At the HSE06 hybrid DFT level, C on O's site next to Zr on Hf's site in HfO2 [Pca21] (charge +1, spin 1/2, on the O site with 4 Hf at a mean 2.18 Å, about C1 symmetry, nucleus: Hf with 6 O at 2.05 to 2.24 Å and 1 C at 2.36 Å, 2.36 Å from the atom with the most spin) (remark: the electron may be partly the host's own) shows a site spin magnetisation (Voronoi-cell integration) of 0.054 electrons, a s-orbital spin population in the atom's PAW sphere of 0.002 electrons, a N$_{p}$↑ − N$_{p}$↓ in the atom's PAW sphere of 0.004 electrons and a N$_{d}$↑ − N$_{d}$↓ in the atom's PAW sphere of 0.039 electrons.